Crystal	Symmetry	Functional	Result
Ir1 Mg1 Ru1 V1	F-43m, cubic	r²SCAN	average partial charge on magnesium by Bader partitioning 1.60 e; average partial charge on vanadium by Bader partitioning 1.26 e; average partial charge on ruthenium by Bader partitioning -1.00 e; average partial charge on iridium by Bader partitioning -1.86 e
Bi1 Co1 Pt5	P4/mmm, tetragonal	r²SCAN	density of states at the Fermi level with spin-orbit coupling 0.61 per eV per atom
Fe2RhPd	P4/mmm	r²SCAN	reflectivity (450 nm) 60 %; reflectivity (550 nm) 60 %; reflectivity (633 nm) 57 %; reflectivity (650 nm) 57 %
Ge4 Ir3 Ni1	Pm, monoclinic	r²SCAN	density of states at the Fermi level with spin-orbit coupling 0.31 per eV per atom